First-principles data

BaFeSO6 (space group P312) by r2SCAN+rVV10 → net spin moment 0.22 μ_B/atom
ordered Ga0.8In0.2Sb (space group Imm2, #44) by DFT-LDA → average volume per atom 28.9 Å³/atom
HfW3Se7Te (space group P3m1, #156) by vdW-DF-cx → average volume per atom 21.6 Å³/atom
MnGeN2 (space group P63/mmc) by HSE (remark: doubtful) → minimum optical phonon frequency ω_min at the Γ point (imaginary modes negative) 60.22 cm^-1
Au2Ag3 (space group C2/m, #12) by EAM (force field) → minimum optical phonon frequency ω_min at the Γ point (imaginary modes negative) 84.10 cm^-1
Hf2CO (space group P4/nmm, #129) by GAM → K_0 191 GPa
CuAgS2C2O6F6 (space group R3) by HSE06+D3(BJ) → electron effective mass m* 1.09 mₑ
Ag4Hg (space group Immm, #71) by GGA-PBEsol → formation energy per atom 0.00 eV per atom
Mg2Pt4Ag2B (space group I4/mmm, #139) by GGA-PBEsol → elastic constant C33 230.6 GPa, elastic constant C44 27.94 GPa, Poisson's ratio ν_H in the Hill approximation 0.368, aggregate compressional wave velocity V_P 4.215 km/s, polycrystalline shear wave velocity 1.929 km/s, elastic-constant Debye temperature T_D 262.4 K
YSeF (space group P-6m2) by DD-RSH-CAM+SOC → calculated electronic band gap 2.56 eV
LaFeF6 (space group Fm-3m), -1.6% biaxial strain in the (110) plane by GGA-PBEsol → largest atomic spin magnetic moment 4.043 μ_B, strain energy 3.814 meV/atom, mean in-plane stress (negative in compression) -2.034 GPa
TaAg (space group C2/m) by GGA-PBEsol → D_calc 14.21 g cm⁻³, mean NN distance 2.799 Å, average nearest-neighbor distance around Ag (CN = 12) 2.883 Å
Ba4O3F2 (space group C2/m) by GGA-PBEsol → minimum optical phonon frequency ω_min at the Γ point (imaginary modes negative) 50.37 cm^-1, average ε_∞ 3.254, orientation-averaged phonon thermal conductivity at 300 K 1.331 W/(m K), Tr(κ_L)/3 at 300 K with zero isotopic mass variance 1.332 W/(m K), long-wavelength refractive index n_∞ averaged over polarisation directions 1.804
NaH2I (space group P21/m) by rVV10 → average volume per atom 23.3 Å³/atom
ordered Sn0.125Si0.875C (space group P-4m2, #115) by PET-OMAD-S+D3(BJ) (machine-learned potential) → elastic constant C44 193.6 GPa, Poisson's ratio ν_H in the Hill approximation 0.197, theoretical Vickers hardness (H_v, empirical model) 23.95 GPa, aggregate compressional wave velocity V_P 10.29 km/s, polycrystalline shear wave velocity 6.323 km/s, elastic-constant Debye temperature T_D 941.0 K
SiN2 (space group Pa-3, #205), -1% strain applied along the [111] axis by r2SCAN+D3(BJ) → low-frequency dielectric constant 10.4